Q: What does rev-vdW-DF2 give for the band of the Si-O stretch of O bonded to Ru and Si (one mode per cell) at the reacting site after the step O-H* + RuCp2 → O-Ru(C5H5)* + CpH on SiO2(101) (α-cristobalite, 4.9 single silanols/nm²) (1.6 nm² cell) (remark: not checked against measurements; the product may have lower forms)?
A: The per-cell infrared absorption intensity for light polarized normal to the surface is 220 km/mol.